Compound, System, Theory, Result
gaseous Sn(OAc)⁻, "triplet, rearranged, anion of: (acetato)tin", ωB97X-D3(BJ), smallest Sn–O separation 2.181 angstrom
gaseous Sn(OAc)2, -, PBE0-D3(BJ), "shortest center-to-ligand Sn-O distance 2.180 angstrom; d_max(Sn-O), center to ligand 2.319 angstrom; intrinsic atomic orbital (IAO) charge of the central Sn atom 1.00 e; atoms-in-molecules (AIM) charge of the central Sn atom 1.40 e"